Calculated properties

According to HISS, Lu substituting for Sc (next to 4 Cu, 7 Ga and 4 Sc) in Sc3Cu2Ga3 [Cmcm] (1 in 18) has a density of states within about 0.4 eV of the Fermi level of 0.372 states/eV per atom.